DFT results

[r²SCAN ΔSCF on r²SCAN+rVV10 geometries] clean MgO(100), surface Mg atom (bonded to 5 O, and to O of the adsorbate; 0.2 Å above the adsorbate-free surface's top heavy atom; one of 2 alike) beside intact adsorbed HCOOH, surface concentration Γ = 0.71 nm⁻² (remark: at best metastable, as a reacted form is lower): ΔBE(Mg 2p3/2) vs. the substrate peak = 0.49 eV, ΔBE_initial(Mg 2p3/2) vs. substrate peak = 0.22 eV, Mg 2p3/2 XPS shift due to final-state effects, measured from the substrate's own peak = 0.27 eV